First-principles data

Ca2 Ge3 O8(100) (C2/m), top layer Ca, then 4 O by DFT (r2SCAN) -> surface energy 1.11 J/m2
Y2Rh3Ge5 (Ibam), (101) surface, ending in Rh over Ge by DFT (r2SCAN) -> surface energy 1.09 J/m2